Calculated properties

L21 AlCu2Ti | PBEsol+DMFT | max. long-lived d moment (PM state): 0.132 μB | largest instantaneous d-electron local moment: 1.661 μB | effective mass enhancement: 1.150
monoclinic V2TaN (space group C2/m) | PBEsol+DMFT | max. long-lived d moment (PM state): 0.168 μB | largest instantaneous d-electron local moment: 1.807 μB | effective mass enhancement: 1.247
GaTi2C MAX phase (space group P63/mmc), arsenic dopant on a gallium site, 1 in 8 | PBEsol+DMFT | max. long-lived d moment (PM state): 0.064 μB | largest instantaneous d-electron local moment: 1.558 μB
cubic CoIrSc2 (space group Fm-3m) | PBEsol+DMFT | max. long-lived d moment (PM state): 0.383 μB | largest instantaneous d-electron local moment: 1.461 μB
cubic MnZrSr2O6 (space group Fm-3m) | PBEsol+DMFT (remark: not the ground state) | max. long-lived d moment (PM state): 2.946 μB | largest instantaneous d-electron local moment: 3.148 μB
monoclinic FeTeSe (space group P2/m), chlorine dopant on a selenium site, 1 in 8 | PBEsol+DMFT | max. long-lived d moment (PM state): 0.359 μB | largest instantaneous d-electron local moment: 1.668 μB
tetragonal Cr5MgSe8 (space group I-4m2), sulfur dopant on a selenium site (next to 4 Cr), 1 in 16 | PBEsol+DMFT | max. long-lived d moment (PM state): 4.140 μB | largest instantaneous d-electron local moment: 4.251 μB
trigonal IrTiSc (space group P31m), neutral iridium vacancy (9-fold site), 27-atom cell | PBEsol+DMFT | max. long-lived d moment (PM state): 0.238 μB | largest instantaneous d-electron local moment: 1.651 μB
K3Mn2O8 (space group R-3m), neutral Mn vacancy, 26-atom cell | PBEsol+DMFT | max. long-lived d moment (PM state): 0.951 μB | largest instantaneous d-electron local moment: 1.900 μB
tetragonal PtCo2 (001) (space group I41/amd), 5.5 Å film | PBEsol+DMFT | max. long-lived d moment (PM state): 1.627 μB | largest instantaneous d-electron local moment: 1.905 μB
orthorhombic ZnPt2Ti3 (space group Pmma) | PBEsol+DMFT | max. long-lived d moment (PM state): 0.366 μB | largest instantaneous d-electron local moment: 1.675 μB
Ru2B3 (space group P63/mmc), Ga substituting for Ru, 25% Ga | PBEsol+DMFT | max. long-lived d moment (PM state): 0.179 μB | largest instantaneous d-electron local moment: 1.546 μB